DFT results

Q: What does DFT (r2SCAN) give for substitutional W in cubic diamond (carbon) (defect charge -1, spin magnetic moment 1 μB) (remark: rough, as its electronic state depends on the k-points; the force constants are rough)?
A: The on-site IFC of W (softest axis) is 48.2 eV/Å², the on-site IFC of W (intermediate axis) is 49.5 eV/Å² and the on-site spring constant k_max of tungsten in the direction of greatest stiffness is 57.9 eV/Å².